DFT-PBEsol predicts that RuC₂ in Pmmn has a mean atomic volume of 9.2 Å³/atom. hybrid DFT (HSE06) gives GaAlBAs₃ in Imm2 a calculated lowest direct bandgap of 1.458 eV and a reciprocal of the direction-averaged inverse hole effective mass of 0.211 m_0.